## the gas-phase reaction Rh(acac)(cod) → Rh(acac) + cod, acac: acetylacetonato, cod: 1,5-cyclooctadiene
PBE0-D3(BJ) results
remark: not checked against measurements; a ground state's spin is unsure
bond dissociation energy at 298 K (as an enthalpy): 370.4 kJ mol⁻¹
reaction entropy at a temperature of 298 K and a pressure of 1 bar: 214 J/(mol K)

## SiO2 on (110)-oriented Si, O atom (bonded to 1 H at 1.00 Å and 2 Si at 1.74 Å; bonded to the added H; 2.6 Å into the amorphous SiO2 from the interface) at interstitial H (charge +1; 3.0 Å into the amorphous SiO2 from the interface) in a stack
HSE06 ΔSCF results
remark: atoms' shifts narrowly missed their lab check; one small model of the interface
O 1s binding energy shift with respect to the same atom without the defect: 3.63 eV

## Si(110), with one H on each top Si atom, etch step (*Si)(*SiH)2SiF + HF(g) + H2O(g) → (*SiH)2SiF2 + *SiH + H2O(g) (HF breaking the Si-Si back bond, with H2O as the proton's relay), 1.25 nm² cell
HSE06-D3(BJ)//r2SCAN+rVV10 results
remark: its k-points omit Γ, so the gap may be too wide
theoretical E_gap (thin slab, incl. surface states, before reaction): 2.51 eV
vacuum-referenced highest occupied eigenvalue of the slab prior to the step: -5.69 eV
lowest unoccupied level of the slab relative to the vacuum level before reaction: -3.18 eV
theoretical electronic band gap of the thin slab model at the end of the step, including surface states, with any evolved gas removed: 2.55 eV
vacuum-referenced energy of the slab's highest occupied state after reaction and desorption of any volatile product: -5.94 eV
E_LUMO of the reacted slab (E_vac = 0, any gas product removed): -3.40 eV

## a-SiO2 with an OH site density of 4.1 sites/nm², reaction O-H* + Si(NCO)4 → O-Si(NCO)3* + HNCO, 1.45 nm² cell, gas at 10 Pa
transition-state theory on ωB97M-V//r2SCAN+rVV10 results
remark: r2SCAN+rVV10 missed its lab check on sticking probabilities; one patch of a glass that a learned potential made; the slab has a lower form
base-10 logarithm of the reverse rate coefficient in s⁻¹ at 250 °C: -0.8
log10 of the probability of reaction per gas-surface collision at 250 °C: -10.9

## the aqueous cleavage of the Si-O bond of Si(OH)3-OH by NH2O⁻, 3 further explicit waters, etchant at 1 mol/L, associative path
PBE0-D3(BJ)/SMD//B3LYP-D4 results
remark: this method missed its lab check
Δ‡G at 25 °C (greatest increase from the reactants or any preceding local minimum): 81.5 kJ mol⁻¹
log10 k (Eyring, per bond, k in s⁻¹, 25 °C, 1 M etchant): -1.5

## reactant-side complex (gas-phase ligand exchange, ZrF4 + Zn(C2H5)2 → Zr(C2H5)F3 + Zn(C2H5)F), singlet
ωB97X-D3(BJ) results
Zr-F internuclear distance for the bond broken in going from reactants to products: 1.93 Å
Zr–F Mayer BO (bond cleaved in the reaction): 0.84
Zn-C internuclear distance for the bond broken in going from reactants to products: 2.00 Å
Zn–C Mayer BO (bond cleaved in the reaction): 0.83
r_Zr–C (bond formed during the reaction): 2.69 Å
Mayer bond index of the Zr-C bond that the reaction creates: 0.21

## reaction RhCl(CO)(g) → Rh(CO)(g) + Cl(g)
r2SCAN-D4//ωB97X-D3(BJ) results
remark: not checked against measurements; a ground state's spin is unsure
bond cleavage energy at 0 K: 3.53 eV

## Cu [Fm-3m, cubic], substitutional Mg-F pair (both on Cu sites), 108-site supercell
DFT (r2SCAN) results
remark: not checked against measurements; only an order of magnitude, with no vibrational entropy
common logarithm of the equilibrium pair formation constant at 100 °C (pairs over the product of unbound solutes, each normalised per host atom, at infinite dilution): 9.8
common logarithm of the equilibrium pair formation constant at 400 °C (pairs over the product of unbound solutes, each normalised per host atom, at infinite dilution): 5.3

## SiO2/4H-SiC stack with (0001) and (000-1) interfaces (model 4), Si atom (bonded to 4 O at 1.63 to 1.64 Å; 5.1 Å into the amorphous SiO2 from the interface at the Si face (0001) of 4H-SiC) in a stack
PBEsol ΔSCF on HSE06 geometries results
remark: atoms' shifts narrowly missed their lab check; one small model of the interface; the frozen core made Si's shifts 12% too large in test molecules; includes this model's interface dipole
ΔBE(Si 2p) vs. the 4H-SiC interior mean: 2.91 eV
initial-state shift of the silicon 2p binding energy from its mean value inside the 4H-SiC: 1.33 eV
final-state term of ΔEB(Si 2p) relative to the mean line inside the 4H-SiC layer: 1.58 eV

## polar orthorhombic (Pca21) Hf0.5Zr0.5O2 with Sc on 6.25% of the cation sites and compensating vacancies on 1.56% of the O sites, stress-free, one quasi-random Hf15Zr15Sc2O63 cell, uniform polarization reversal with the polar and spacer layers swapping roles
DFT (PBEsol) results
remark: not checked against measurements
energy difference between the reversed and initial states at fixed dopant positions: 13.8 meV per formula unit
spontaneous polarisation along c, taken as half the switched charge: 50.4 μC/cm2

## amorphous ternary oxide containing indium and zinc in a mole ratio of 1 to 1, O atom (bonded to 3 In and 1 Zn; 2.82 Å from the defect) at an O vacancy (charge +2; the missing O was bonded to 2 In and 1 Zn; nearest metals In at 2.1 Å, Zn at 2.2 Å, In at 2.3 Å, Zn at 2.9 Å and In at 2.9 Å)
LAK on r2SCAN geometries results
remark: such values missed their lab check; a learned potential made the glass
C_Q (e²qQ/h) of ¹⁷O: -2.29 MHz

## barium nickel phosphide BaNi2P4 [Immm, orthorhombic], r2SCAN structure, axes a < b < c
PBEsol + Boltzmann transport with a constant mean free path results
remark: the same calculation in r2SCAN missed its lab check
1/(e·abs(mean RH)) at 295 K: 1.65 ×10²² cm⁻³
Hall mobility per nm of mean free path at 295 K: 1.75 cm²/Vs

## reaction Ru(acac)2(CO)2(g) + 4/3 Al(CH3)3(g) → RuAl(s) + 1/3 Al(acac)(CH3)2(g) + 5/3 CH3CCC(CH3)O(g) + 17/6 CO(g) + 5/2 CH4(g) + 5/6 H2O(g), acac: acetylacetonate
CCSD(T) with measured sublimation enthalpies and rev-vdW-DF2's formation energy of the solid results
heat of reaction at 298 K (ΔH): 1.89 eV

## the gas-phase ion-pair formation e⁻ + TaCl2(OMe) → TaCl2⁻ + OCH3⁺ (rearranged) + e⁻
CCSD(T)//ωB97X-D3(BJ) results
remark: not checked against measurements; a ground state's spin is unsure
0 K thermochemical limit for the reaction: 10.66 eV

## indium gallium zinc oxide InGaZnO4 [P2/m, monoclinic], Li–vacancy complex (LiZn–VO), with its cations ordered, on the O site with 3 In + 1 Zn neighbours at a mean 2.12 Å, net spin 0 μB at charge +1 and 1 μB at charge 0, in a metastable form at charge +1
HISS results
remark: one charge is never the lowest (negative U); such values missed their lab check
E(q = +1, Req of q = 0) − E(q = +1, Req of q = +1): 1.18 eV
Huang–Rhys factor on the q = +1 potential energy surface, starting from the q = 0 structure: 51
ħΩ (charge +1, +1/0 configuration coordinate): 19 meV
ħΩ (charge 0, +1/0 configuration coordinate): 20 meV
spectral width of the emission at T = 0 K (h⁺ capture, initial q = 0): 0.45 eV

## gaseous Mo(NMe2)4
PBE0-D3(BJ) results
electric dipole moment: 0.00 D
HOMO level: -3.98 eV
theoretical H-L gap: 3.64 eV
zero-point energy (ZPE): 857.1 kJ mol⁻¹
S° at T = 298 K: 585 J/(mol K)
strongest IR band position (harmonic): 2972 cm^-1

## the reaction Ni(tmeda)Cl2(g) + 6 SiH3Cl(g) → NiSi2(s) + tmeda(g) + 4 SiCl2(g) + 9 H2(g), tmeda: tetramethylethylenediamine
r2SCAN+rVV10//rev-vdW-DF2 results
remark: this method missed its lab check, putting depositions too far uphill
ΔE_rxn (electronic): 5.06 eV
ΔrG at 200 °C, pi = 1 bar for every gas: 0.25 eV
ΔrG at 300 °C, pi = 1 bar for every gas: -0.63 eV
ΔrG at 400 °C, pi = 1 bar for every gas: -1.52 eV

## dissociative attachment of a free electron to MoF2(NH2) (gas phase, products MoF(NH2)⁻ and F)
B2GP-PLYP-D3(BJ)//ωB97X-D3(BJ) results
remark: not checked against measurements; a ground state's spin is unsure; spin-contaminated
0 K thermochemical limit for the reaction: 4.79 eV

## one added water molecule (whole or as two hydroxyls) in amorphous In-Zn oxide (In:Zn = 5:1), at a site beside a void where it rests at charge 0 as two hydroxyls, with O bonded to In at 2.14 Å, In at 2.16 Å, and O bonded to In at 2.29 Å, In at 2.29 Å, In at 2.34 Å, Fermi level at the conduction band minimum, against water vapour
HISS results
remark: a learned potential made the glass; not checked against measurements, and a related check on crystals missed; without dispersion; one site in one model; includes a lasting rearrangement of the glass
formation energy at charge 0: -1.09 eV

## Pca2₁ Hf0.5Zr0.5O2 with 3.12% Be on cation sites, compensated by vacancies on 1.56% of O sites, (001) film at -2% biaxial strain, one quasi-random Zr16Hf15BeO63 cell, single domain, axis 1 the long one and 3 along the polarization as counted from fluorite
DFT (PBEsol) results
remark: not checked against measurements; functionals disagree widely
piezoelectric tensor component e33: -0.92 C m⁻²

## tetragonal (P42/nmc) HfO2, clamped to the polar phase's (101) plane at -2% biaxial strain, in its own lowest orientation
HSE06 on r2SCAN+rVV10 geometries results
remark: the same calculation in r2SCAN+rVV10 missed its lab check
film energy relative to the polar orthorhombic phase (Pca2_1) film: 74.7 meV per formula unit

## wurtzite Al0.67Sc0.33N with La on 4.17% of the cation sites, stress-free, one quasi-random Al30Sc16La2N48 cell
r2SCAN+rVV10 results
mass per unit volume: 3.614 g/cm³
effective polar optical phonon frequency in the plane normal to c: 574 cm^-1
effective polar phonon frequency parallel to c: 455 cm^-1

## formation of Al* and CH3CH(CH2)CH3* from Al(CH3CH(CH2)CH3)* over the Al-terminated (110) facet of Al3Ta
rev-vdW-DF2 results
remark: this method missed its lab check
forward activation barrier from the adsorbed reactant: 0.61 eV

## freestanding AlN thin film with (11-20) orientation and 10 cation layers derived from the wurtzite structure (P63mc), with 3 H2O taken up on each face per 27 Å² cell
one-shot HSE06 on r2SCAN+rVV10 orbitals and geometries results
remark: the same calculation in r2SCAN+rVV10 missed its lab check
specific surface energy (mean of both faces, relative to the crystal and free H2O at 0 K): -2.1 J m-2
adsorption energy per H2O relative to the bare film (negative if favorable): -2.538 eV

## LuRh3B2 [P6/mmm], r2SCAN structure
r2SCAN with spin–orbit coupling + Boltzmann transport with a constant mean free path results
remark: not checked against measurements
transverse orbital magnetoresistance ratio averaged over three axes for field times mean free path of 100 T nm: 1.4 %
transverse orbital magnetoresistance ratio averaged over three axes for field times mean free path of 1000 T nm: 47 %
longitudinal orbital MR (three-axis average, field × mean free path = 100 T nm): 0.66 %
longitudinal orbital MR (three-axis average, field × mean free path = 1000 T nm): 15 %

## pristine NiAl(110), C atom (bonded to H and 2 C, and to Ni of the surface; one of 4 alike) of intact adsorbed CpH, coverage 1.08 per nm²
PBEsol ΔSCF on r2SCAN+rVV10 geometries results
remark: its lab check passed, but had no case like this
C 1s core-electron binding energy (CEBE) from EF on a scale anchored to one measured line: 284.35 eV

## sinoite (Si2N2O), substitutional C on the N site (CN), in its lowest form at each charge
HSEsol results
remark: not checked against measurements
lowest principal value of the force dipole tensor at defect charge q = -1, Fermi level at the top of the valence band (positive when it dilates the crystal): 3.1 eV
second-largest principal value of the elastic dipole tensor Pij at q = -1 with the Fermi level at the valence band edge (positive sign for expansion): 7.2 eV
P_max(q = -1, EF = E_VBM), largest eigenvalue of the elastic dipole tensor (positive = expansion): 8.9 eV

## bare (0001) surface of α-Al2O3, surface Al atom (bonded to 3 O, and to O of the adsorbate; 0.5 Å above the adsorbate-free surface's top heavy atom) beside intact adsorbed CF3COOH, coverage 0.73 per nm²
PBEsol ΔSCF on r2SCAN+rVV10 geometries results
remark: its lab check passed, but had no case like this; its calibration, in a metal, may not carry over; at best metastable, as a reacted form is lower; a bond of the surface opens
EB(Al 2p3/2) (adsorbate-free surface E_vac = 0, calibrated to one experimental line): 78.55 eV

## O-deficient site (V_O) with 2 H added, close to the a-Al2O3/a-InGaZnO4 interface, 0.6 Å into the amorphous Al2O3 from interface 1
HISS results
remark: one site in one model; a lower structure may be missing; the passivant doesn't stay bonded at the defect; not checked against measurements
passivation energy with respect to molecular H2 for EF at midgap of amorphous InGaZnO4 (exothermic < 0): -2.89 eV

## Ca/V co-doped rocksalt AlN with 16.7% Ca and 8.33% V on the cation sites, stress-free, one quasi-random Al36Ca8V4N48 cell
r2SCAN+rVV10 results
remark: this method missed its lab check
energy referenced to the wurtzite polymorph: 283.0 meV per formula unit

## an O vacancy near the interface of amorphous HfO2 on amorphous In2O3, 6.5 Å into the amorphous In2O3 from interface 2, at a site bonded to 4 In
TASK results
remark: one site in one model; a metastable level in HSE06; the glass itself may hold the carrier; not converged with the cell's size; the same calculation in HSE06 missed its lab check
thermodynamic charge-state transition energy (+1/0) measured from the valence band top of amorphous In2O3: 1.03 eV

## short-circuited ZrN(111)/HfO2(001)/ZrN(111) capacitor with a polar Pca2_1 film and Zr-terminated electrodes, 8 cation planes thick, rock-salt ZrN strained to fit the film, abrupt single-domain model, polarization counted from cubic fluorite
LDA on r2SCAN+rVV10 geometries results
remark: the same calculation in HSE06 missed its lab check; the electrode is strained by up to 6.9%
Schottky barrier for electrons ΦBn (P away from the contact): 0.93 eV
conduction-band offset from the electrode Fermi level (P toward the interface): 0.55 eV
p-type Schottky barrier with polarisation pointing away from the interface: 3.33 eV
p-type SBH (polarization into the interface): 3.72 eV